Calculated properties

[r2SCAN+U shifted to the HSE06 gap] Nd3Ti3O8Se2 (P21/m, #11): n(0) = 2.35, clamped-ion dielectric permittivity ε(∞) = 5.54, n(589 nm) = 2.57, optical anisotropy Δn in the long-wavelength limit = 0.193, birefringence Δn at 589 nm = 0.270, E_onset (direct absorption, α = 1/μm) = 1.80 eV
[r2SCAN+rVV10 shifted to the HSE06 gap] Cs2BaCdCl6 (Fm-3m, #225): n(0) = 1.67, clamped-ion dielectric permittivity ε(∞) = 2.80, n(589 nm) = 1.70, Abbe number Vd = 43, E_onset (direct absorption, α = 1/μm) = 6.22 eV, calculated onset–gap separation (E_onset − E_gap) = 0.44 eV
[r2SCAN+U shifted to the HSE06 gap] Sc2CrSbO8 (Cmmm, #65): n(0) = 2.44, clamped-ion dielectric permittivity ε(∞) = 5.95, n(589 nm) = 2.99, optical anisotropy Δn in the long-wavelength limit = 0.531, birefringence Δn at 589 nm = 1.095, E_onset (direct absorption, α = 1/μm) = 1.87 eV
[r2SCAN shifted to the HSE06 gap] BaLaF5 (C2/c, #15): n(0) = 1.54, clamped-ion dielectric permittivity ε(∞) = 2.38, n(589 nm) = 1.55, optical anisotropy Δn in the long-wavelength limit = 0.019, birefringence Δn at 589 nm = 0.020, Abbe number Vd = 95
[r2SCAN shifted to the HSE06 gap] ScTaPd2Sn2 (Pmn21): n(0) = 4.34, clamped-ion dielectric permittivity ε(∞) = 18.8, n(589 nm) = 5.53, optical anisotropy Δn in the long-wavelength limit = 0.034, birefringence Δn at 589 nm = 0.176, E_onset (direct absorption, α = 1/μm) = 1.27 eV
[r2SCAN+rVV10 shifted to the HSE06 gap] Cs4FeSe4 (P42/nmc, #137): n(0) = 2.57, clamped-ion dielectric permittivity ε(∞) = 6.61, n(589 nm) = 2.55, optical anisotropy Δn in the long-wavelength limit = 0.360, birefringence Δn at 589 nm = 0.919, E_onset (direct absorption, α = 1/μm) = 0.55 eV
[r2SCAN shifted to the HSE06 gap] KCu4(AsO4)3 (C2/c, #15): n(0) = 1.87, clamped-ion dielectric permittivity ε(∞) = 3.51, n(589 nm) = 1.92, optical anisotropy Δn in the long-wavelength limit = 0.208, birefringence Δn at 589 nm = 0.246, Abbe number Vd = 23
[r2SCAN+rVV10 shifted to the HSE06 gap] ordered Rb0.5Li0.5LaSe2 (Cmcm, #63): n(0) = 2.32, clamped-ion dielectric permittivity ε(∞) = 5.38, n(589 nm) = 2.49, optical anisotropy Δn in the long-wavelength limit = 0.046, birefringence Δn at 589 nm = 0.062, E_onset (direct absorption, α = 1/μm) = 2.87 eV
[r2SCAN shifted to the HSE06 gap] BaPdTeO6 (P312, #149): n(0) = 2.09, clamped-ion dielectric permittivity ε(∞) = 4.35, n(589 nm) = 2.18, optical anisotropy Δn in the long-wavelength limit = 0.176, birefringence Δn at 589 nm = 0.220, Abbe number Vd = 15
[r2SCAN+U+rVV10 shifted to the HSE06 gap] Na6FeBr6Cl2 (Fm-3m, #225): n(0) = 1.71, clamped-ion dielectric permittivity ε(∞) = 2.92, n(589 nm) = 1.74, Abbe number Vd = 35, E_onset (direct absorption, α = 1/μm) = 4.66 eV, calculated onset–gap separation (E_onset − E_gap) = 0.77 eV
[r2SCAN+rVV10 shifted to the HSE06 gap] K4BeAs2 (R-3m, #166): n(0) = 2.18, clamped-ion dielectric permittivity ε(∞) = 4.76, n(589 nm) = 2.50, optical anisotropy Δn in the long-wavelength limit = 0.335, birefringence Δn at 589 nm = 0.540, E_onset (direct absorption, α = 1/μm) = 2.42 eV
[r2SCAN shifted to the HSE06 gap + SOC] ZrNAt (Pmmn, #59): n(0) = 2.62, clamped-ion dielectric permittivity ε(∞) = 6.87, n(589 nm) = 2.85, optical anisotropy Δn in the long-wavelength limit = 0.360, birefringence Δn at 589 nm = 0.614, E_onset (direct absorption, α = 1/μm) = 2.30 eV